Calculations on Sc6Ge2Te3S in C2/m with r²SCAN yield an Im ε_inter at ħω = 0.5 eV of 4.4, an Im ε_inter at ħω = 0.75 eV of 4.8, an Im ε_inter at ħω = 1 eV of 5.8, an Im ε_inter at ħω = 1.25 eV of 11, an Im ε_inter at ħω = 1.5 eV of 14 and an Im ε_inter at ħω = 2 eV of 13.
Calculations on Ga2Zn15Ca2 in R-3m with r²SCAN yield an Im ε_inter at ħω = 0.5 eV of 125, an Im ε_inter at ħω = 0.75 eV of 78, an Im ε_inter at ħω = 1 eV of 60, an Im ε_inter at ħω = 1.25 eV of 46, an Im ε_inter at ħω = 1.5 eV of 38 and an Im ε_inter at ħω = 2 eV of 39.
With r²SCAN, we obtain for AuCuMg4La2 in Amm2 an Im ε_inter at ħω = 3 eV of 6.0 and an Im ε_inter at ħω = 5 eV of 5.3.
With r²SCAN, we obtain for Zn2Cu4Sc3 in C2/m an Im ε_inter at ħω = 0.5 eV of 94, an Im ε_inter at ħω = 0.75 eV of 54, an Im ε_inter at ħω = 1 eV of 36, an Im ε_inter at ħω = 1.25 eV of 25, an Im ε_inter at ħω = 1.5 eV of 18 and an Im ε_inter at ħω = 2 eV of 12.
With r²SCAN, we obtain for Ag4ZrMg3 in P4/mmm an Im ε_inter at ħω = 3 eV of 8.7 and an Im ε_inter at ħω = 5 eV of 3.3.
Calculations on Ga4CuPd in I4/mcm with r²SCAN yield an Im ε_inter at ħω = 0.5 eV of 91, an Im ε_inter at ħω = 0.75 eV of 69, an Im ε_inter at ħω = 1 eV of 44, an Im ε_inter at ħω = 1.25 eV of 35, an Im ε_inter at ħω = 1.5 eV of 26 and an Im ε_inter at ħω = 2 eV of 18.
Calculations on Mn5Si in P4/mmm with r²SCAN yield an Im ε_inter at ħω = 3 eV of 15 and an Im ε_inter at ħω = 5 eV of 9.3.
Calculations on Ag4ScCa in Cmmm with r²SCAN yield an Im ε_inter at ħω = 0.5 eV of 28, an Im ε_inter at ħω = 0.75 eV of 18, an Im ε_inter at ħω = 1 eV of 18, an Im ε_inter at ħω = 1.25 eV of 20, an Im ε_inter at ħω = 1.5 eV of 18 and an Im ε_inter at ħω = 2 eV of 16.
Calculations on InZn2Au2AgY3 in Amm2 with r²SCAN yield an Im ε_inter at ħω = 0.5 eV of 32, an Im ε_inter at ħω = 0.75 eV of 34, an Im ε_inter at ħω = 1 eV of 31, an Im ε_inter at ħω = 1.25 eV of 23, an Im ε_inter at ħω = 1.5 eV of 27 and an Im ε_inter at ħω = 2 eV of 20.
Calculations on BiRh2BaSb in P21/m with r²SCAN yield an Im ε_inter at ħω = 0.5 eV of 63, an Im ε_inter at ħω = 0.75 eV of 48, an Im ε_inter at ħω = 1 eV of 29, an Im ε_inter at ħω = 1.25 eV of 27, an Im ε_inter at ħω = 1.5 eV of 17 and an Im ε_inter at ħω = 2 eV of 12.
With r²SCAN, we obtain for Y2Cu3Zn5 in P-4m2 an Im ε_inter at ħω = 3 eV of 7.4 and an Im ε_inter at ħω = 5 eV of 6.8.
With r²SCAN, we obtain for Ba2Ag12Al5 in R-3m an Im ε_inter at ħω = 0.5 eV of 101, an Im ε_inter at ħω = 0.75 eV of 77, an Im ε_inter at ħω = 1 eV of 52, an Im ε_inter at ħω = 1.25 eV of 34, an Im ε_inter at ħω = 1.5 eV of 22 and an Im ε_inter at ħω = 2 eV of 14.